Computed values

Co₂GaSr [R3̄m, No. 166] was studied in r²SCAN, where its energy of formation equals -0.14 eV per atom.

MnPaCl6 [P-31m] was studied in r2SCAN+U+rVV10, where its net moment equals 0.50 μB per atom.

Within r²SCAN, ClF₂PbRb [Cmcm, No. 63] is found to have a nearest neighbours (Pb–F) of 2.34 Å, a nearest neighbours (Rb–F) of 2.78 Å and a nearest neighbours (Rb–Cl) of 3.33 Å.

Nd2Ni2In [P4/mbm] was studied in r²SCAN (remark: metallic, and in good metals electrons carry most of the heat), where its bulk over shear modulus equals 2.35, its longitudinal sound speed equals 3.87 km/s, its transverse sound speed equals 2.02 km/s, its mean sound speed equals 2.26 km/s, its Debye temperature equals 242 K and its minimum lattice thermal conductivity equals 0.57 W/(m K).